Computed values

1. amorphous-phase InGaZnO4, Zn atom (with a share of the trapped electrons; neighbours O at 1.94, 2.02 and 2.11 Å; nearest metal Ga at 2.58 Å; 1.56 Å from the defect) at an O vacancy holding one H (charge -1; as H on metal; the missing O was bonded to 1 In and 2 Ga; nearest metals Ga at 1.5 Å, Zn at 1.6 Å, Zn at 2.3 Å, Ga at 2.5 Å and Ga at 3.0 Å): HSE06 on r2SCAN geometries (remark: such values missed their lab check; a learned potential made the glass; metals trap two of the electrons, and in HSE06 such forms are almost never as stable as charge +1) ⁶⁷Zn NMR quadrupolar coupling parameter C_Q -16.2 MHz, electric field gradient asymmetry parameter 0.80